DFT results

Task: estimate the r²SCAN result for an Y substitutional on B in c-boron phosphide (q = +2, with off-site relaxation of the yttrium atom) (remark: rough, as its electronic state depends on the k-points; its structure depends on the supercell's size).
Answer: d(Y–P) for the 2 closest P neighboring Y or its starting site 2.42 Å, 3rd shortest Y–P distance, counting neighbors of Y and of its unrelaxed position 2.54 Å and distance r(Y–P) to the 4th nearest P (counting atoms neighbouring Y or its site before relaxation) 2.65 Å